Computed values

With r2SCAN, we obtain for SrAuSn (Pnma) an interband part of Im ε(ω) at a photon energy of 3 eV of 12 and an interband part of Im ε(ω) at a photon energy of 5 eV of 5.1. Calculations on ordered YAs0.75P0.25 (Cmmm, orthorhombic) with r2SCAN yield an interband part of Im ε(ω) at a photon energy of 0.5 eV of 0.77, an interband part of Im ε(ω) at a photon energy of 0.75 eV of 0.31, an interband part of Im ε(ω) at a photon energy of 1 eV of 5.8, an interband part of Im ε(ω) at a photon energy of 1.25 eV of 10, an interband part of Im ε(ω) at a photon energy of 1.5 eV of 12 and an interband part of Im ε(ω) at a photon energy of 2 eV of 10.